We ran r2SCAN+U on SrLaNiTaO6 in Cm and found that its net magnetization is 0.0 μB/atom. When InAgTeSe in I212121 is calculated with HSE06+D3, the net magnetization is 0.0 μB/atom. We ran r2SCAN+rVV10 on MgTe2O5 in Pbcn and found that its net magnetization is 0.0 μB/atom. When Al4SiC4 in P63cm is calculated with r²SCAN, the net magnetization is 0.0 μB/atom. We ran r2SCAN+rVV10 on Cu2InGaTe4 (copper indium gallium telluride) in I-4 and found that its net magnetization is 0.0 μB/atom. We ran r²SCAN on ThOS in P4/nmm and found that its net magnetization is 0.0 μB/atom. We ran r²SCAN on Ba2O5S in C2/m and found that its net magnetization is 0.0 μB/atom. We ran r2SCAN+rVV10 on K3AsSe3 in P213 and found that its net magnetization is 0.0 μB/atom. We ran r²SCAN on InGeTe in R-3m and found that its net magnetization is 0.0 μB/atom. When CaMg5P4 (calcium magnesium phosphide) in P-3m1 is calculated with HSE, the net magnetization is 0.0 μB/atom. We ran r²SCAN on monazite-type CaSO4 and found that its net magnetization is 0.0 μB/atom. When Mg6Pt5Zn in P2/m is calculated with r²SCAN, the net magnetization is 0.0 μB/atom.